Simulation summary

tetragonal Ca2SeF2 in I4/mmm was studied in DFT (r2SCAN), where its energy above hull equals 66 meV/atom, its cohesive energy equals 5.10 eV/atom and its density equals 3.75 g/cm³. Within DFT (r2SCAN), orthorhombic AuAg4Pd3 in Immm is found to have a mean Bader basin volume (Pd) of 16.5 Å³, a mean Bader basin volume (Ag) of 15.8 Å³ and a mean Bader basin volume (Au) of 18.6 Å³. Within r2SCAN+rVV10, orthorhombic EuI2 in Pbca is found to have a nearest neighbours (Eu–I) of 3.24 Å. monoclinic Ni4MnGe in C2/m was studied in DFT (r2SCAN), where its volume equals 11.4 Å³/atom.